Computed values

Task: estimate the r2SCAN meta-GGA result for Mn2TeSe2 (space group Immm).
Answer: fractional change in magnetic moment per fractional change in volume 0.34 and modulus of hydrostatic compression 39.7 GPa